Calculated properties

Task: estimate the r2SCAN+rVV10 result for WAlCsSi₂N₅ (P1).
Answer: shear elastic modulus 22 GPa and modulus of elasticity in tension 54 GPa

Q: What does r2SCAN+rVV10 give for Sn₄Te₃Se (Pm-3m)?
A: The shear elastic modulus is 31 GPa and the modulus of elasticity in tension is 77 GPa.

Q: What does r2SCAN give for Hf₁₂N₁₃ (P-1)?
A: The shear elastic modulus is 171 GPa and the modulus of elasticity in tension is 421 GPa.

Task: estimate the r2SCAN result for Ca₂HgO₄ (C2/m).
Answer: shear elastic modulus 17 GPa and modulus of elasticity in tension 48 GPa

Q: What does PBEsol give for RuScLaBaSiO₃ (P4/nmm)?
A: The shear elastic modulus is 60 GPa and the modulus of elasticity in tension is 156 GPa.

Task: estimate the r2SCAN+rVV10 result for GaInMgTe₄ (I-4).
Answer: shear elastic modulus 16 GPa and modulus of elasticity in tension 42 GPa

Q: What does r2SCAN give for Al₃Au₂O₆ (P-62m)?
A: The shear elastic modulus is 41 GPa and the modulus of elasticity in tension is 111 GPa.

Task: estimate the r2SCAN result for Sr5Nb4O15 (P-3c1).
Answer: shear elastic modulus 67 GPa and modulus of elasticity in tension 171 GPa

Task: estimate the r2SCAN result for Zn₁₇ScLa₁₇GeSi₁₈ (Pmm2).
Answer: shear elastic modulus 62 GPa

Task: estimate the r2SCAN result for Ga₃Tl₂Li₃K₄F₁₈ (R-3m).
Answer: shear elastic modulus 26 GPa and modulus of elasticity in tension 66 GPa

Q: What does r2SCAN give for Nb6O13 (C2/m)?
A: The shear elastic modulus is 55 GPa and the modulus of elasticity in tension is 150 GPa.

Q: What does r2SCAN give for anti-Ruddlesden-Popper Ba₄Sb₂O?
A: The shear elastic modulus is 23 GPa and the modulus of elasticity in tension is 57 GPa.